Calculated properties

Si(110), with one H on each top Si atom, removal of one surface atom as SiH(g), 1.25 nm² cell; r²SCAN+rVV10 (remark: not checked against measurements; an upper bound); ΔE_rem (minimum over sites found, any ligands supplied by the surface): 6.34 eV
initially bare Cu(111), after adsorbing 13.7 H per nm², removal of one surface atom as CuH(g), 0.66 nm² cell; RPBE//r²SCAN+rVV10 (remark: not checked against measurements; an upper bound); ΔE_rem (minimum over sites found, any ligands supplied by the surface): 3.04 eV
initially bare CoSi2(111), ending in a Si-Co-Si trilayer, after adsorbing 16.4 H per nm², removal of one surface atom as SiH4(g), 1.10 nm² slab cell; r²SCAN+rVV10 (remark: not checked against measurements; an upper bound); ΔE_rem (minimum over sites found, any ligands supplied by the surface): 2.30 eV
OH-terminated amorphous InGaZnO₄ (restructured, HCl uptake of 3.4 molecules nm⁻²), removal of one surface atom as ZnCl2(g), 1.16 nm² slab cell; r²SCAN+rVV10 (remark: not checked against measurements; a rebuilt layer, which a real surface needn't reach; an upper bound; one patch of a glass that a learned potential made); ΔE_rem (minimum over sites found, any ligands supplied by the surface): 2.54 eV
initially clean Ge(100)-p(2×2) with buckled dimers after adsorption of 12.5 Br atoms per nm², removal of one surface atom as GeBr4(g), 1.28 nm² slab cell; RPBE//r²SCAN+rVV10 (remark: not checked against measurements; a rebuilt layer, which a real surface needn't reach; an upper bound); ΔE_rem (minimum over sites found, any ligands supplied by the surface): -0.22 eV
Si₀.₅Ge₀.₅(100)-(2×1):Cl surface (one Cl on each dimer atom) with 1.6 O per nm² then adsorbed, removal of one surface atom as GeO(g), 1.23 nm² slab cell; rev-vdW-DF2//r²SCAN+rVV10 (remark: not checked against measurements; a rebuilt layer, which a real surface needn't reach; an upper bound; one random arrangement of the alloy); ΔE_rem (minimum over sites found, any ligands supplied by the surface): 3.52 eV
wurtzite ZnO(101̄0) slab with 1.5 hydrogen atoms adsorbed per square nanometer of its initially bare face, removal of one surface atom as H2O(g), 1.34 nm² slab cell; RPBE//r²SCAN+rVV10 (remark: not checked against measurements; an upper bound); ΔE_rem (minimum over sites found, any ligands supplied by the surface): 0.37 eV
MoS₂ monolayer with an Cl adatom density of 8.6 nm⁻², removal of one surface atom as MoCl5(g), 1.40 nm² slab cell; HSE06//r²SCAN+rVV10 (remark: not checked against measurements; a rebuilt layer, which a real surface needn't reach; an upper bound); ΔE_rem (minimum over sites found, any ligands supplied by the surface): 0.17 eV
Br-covered Al(110) at a coverage of 8.9 Br atoms/nm², starting from the clean surface, removal of one surface atom as AlBr(g), 0.90 nm² slab cell; RPBE//r²SCAN+rVV10 (remark: not checked against measurements; a rebuilt layer, which a real surface needn't reach; an upper bound); ΔE_rem (minimum over sites found, any ligands supplied by the surface): 1.38 eV
rearranged form of amorphous SiO2 with OH, after adsorbing 5.5 HF per nm², removal of one surface atom as H2O(g), 1.45 nm² cell; r²SCAN+rVV10 (remark: not checked against measurements; a rebuilt layer, which a real surface needn't reach; an upper bound; one patch of a glass that a learned potential made); ΔE_rem (minimum over sites found, any ligands supplied by the surface): 0.71 eV
NiAl(110) + 13.0 F/nm² (adsorbed on the bare surface), removal of one surface atom as AlF3(g), 0.92 nm² slab cell; rev-vdW-DF2//r²SCAN+rVV10 (remark: not checked against measurements; a rebuilt layer, which a real surface needn't reach; an upper bound); ΔE_rem (minimum over sites found, any ligands supplied by the surface): 3.01 eV
initially bare TiN(111), ending in Ti, after replacing 3.2 N per nm² by 3 Cl each, removal of one surface atom as TiCl4(g), 0.93 nm² cell; r²SCAN+rVV10 (remark: not checked against measurements; an upper bound; r2SCAN+rVV10's magnetism here may be an artefact); ΔE_rem (minimum over sites found, any ligands supplied by the surface): 7.78 eV
β-Si₃N₄(101̄0) after adsorption of 13.6 chlorine atoms per nm² on the clean surface, removal of one surface atom as SiCl4(g), 1.32 nm² slab cell; r²SCAN+rVV10 (remark: not checked against measurements; a rebuilt layer, which a real surface needn't reach; an upper bound); ΔE_rem (minimum over sites found, any ligands supplied by the surface): 2.59 eV
Cl-covered Pd(110) at a coverage of 2.3 Cl atoms/nm², starting from the clean surface, removal of one surface atom as Pd(g), 0.86 nm² slab cell; r²SCAN+rVV10 (remark: not checked against measurements; an upper bound; its electronic state is in doubt; r2SCAN+rVV10's magnetism here may be an artefact); ΔE_rem (minimum over sites found, any ligands supplied by the surface): 4.76 eV
H-adsorbed diamond(100) (θ = 11.9 H/nm², clean starting surface: 2×1, symmetric dimers), removal of one surface atom as CH2(g), 1.01 nm² slab cell; rev-vdW-DF2//r²SCAN+rVV10 (remark: not checked against measurements; an upper bound; r2SCAN+rVV10's magnetism here may be an artefact); ΔE_rem (minimum over sites found, any ligands supplied by the surface): 10.17 eV
hydroxylated α-Al2O3(0001), with 15.3 bridging OH per nm², after replacing 5.1 OH per nm² by Cl, removal of one surface atom as AlCl3(g), 1.37 nm² cell; rev-vdW-DF2//r²SCAN+rVV10 (remark: not checked against measurements; a rebuilt layer, which a real surface needn't reach; an upper bound); ΔE_rem (minimum over sites found, any ligands supplied by the surface): 2.54 eV
4H-SiC(0001), with one H on each top Si atom, after adsorbing 12.2 O per nm², removal of one surface atom as CO2(g), 0.98 nm² slab cell; r²SCAN+rVV10 (remark: not checked against measurements; a rebuilt layer, which a real surface needn't reach; an upper bound; on the hexagonally stacked one of this polytype's two terraces); ΔE_rem (minimum over sites found, any ligands supplied by the surface): 9.33 eV
F-covered Mo(110) at a coverage of 3.6 F atoms/nm², starting from the clean surface, removal of one surface atom as Mo(g), 0.84 nm² slab cell; rev-vdW-DF2//r²SCAN+rVV10 (remark: not checked against measurements; an upper bound); ΔE_rem (minimum over sites found, any ligands supplied by the surface): 7.76 eV
RuAl(110) + 16.0 Br/nm² (adsorbed on the bare surface), removal of one surface atom as AlBr3(g), 1.00 nm² slab cell; RPBE//r²SCAN+rVV10 (remark: not checked against measurements; a rebuilt layer, which a real surface needn't reach; an upper bound; r2SCAN+rVV10's magnetism here may be an artefact); ΔE_rem (minimum over sites found, any ligands supplied by the surface): -0.35 eV
AlN(101̄0) + 13.0 H/nm² (adsorbed on the bare surface), removal of one surface atom as NH3(g), 0.93 nm² slab cell; rev-vdW-DF2//r²SCAN+rVV10 (remark: not checked against measurements; an upper bound); ΔE_rem (minimum over sites found, any ligands supplied by the surface): 5.72 eV
S-covered Ru(0001) at a coverage of 5.3 S atoms/nm², starting from the clean surface, removal of one surface atom as Ru(g), 0.76 nm² slab cell; rev-vdW-DF2//r²SCAN+rVV10 (remark: not checked against measurements; an upper bound); ΔE_rem (minimum over sites found, any ligands supplied by the surface): 9.01 eV
GaN(101̄0) from a bare start, with 1.0 N per nm² substituted, each by 3 Cl, removal of one surface atom as GaCl3(g), 0.99 nm² slab cell; r²SCAN+rVV10 (remark: not checked against measurements; an upper bound); ΔE_rem (minimum over sites found, any ligands supplied by the surface): 5.79 eV
GaAs(110) + 13.3 Cl/nm² (adsorbed on the bare surface), removal of one surface atom as AsCl3(g), 1.35 nm² slab cell; rev-vdW-DF2//r²SCAN+rVV10 (remark: not checked against measurements; a rebuilt layer, which a real surface needn't reach; an upper bound); ΔE_rem (minimum over sites found, any ligands supplied by the surface): 1.76 eV
hydroxylated monoclinic HfO₂(1̄11) with 2.3 × 10¹⁴ terminal and 2.3 × 10¹⁴ bridging OH cm⁻², after adsorbing 0.8 × 10¹⁴ HCl cm⁻², removal of one surface atom as H2O(g), 1.31 nm² slab cell; r²SCAN+rVV10 (remark: not checked against measurements; an upper bound); ΔE_rem (minimum over sites found, any ligands supplied by the surface): 1.49 eV